Simulation summary

## tetragonal Sc5Pt26Te10 (I-4)
r2SCAN results
density: 12.89 g/cc
energy relative to the most stable decomposition products: 25 meV atom⁻¹
E_coh: 5.37 eV per atom
Fermi-level density of states: 0.42 per eV per atom

## rhombohedral Ba2PdSi (R3m)
r2SCAN+rVV10 results
E_form: -0.58 eV per atom

## monoclinic Mg3Zn5Pt4O16 (P2/m), (001)-oriented surface
r2SCAN results
surface energy σ: 1.47 J m⁻²

## tetragonal LiHfPd (P4/nmm), H_i
r2SCAN results
H–host binding energy for a single guest atom: 0.84 eV
effective volume of one added hydrogen atom: 2.1 Å³
Δμ_tot of the cell upon incorporation of a single H atom: 0.00 μB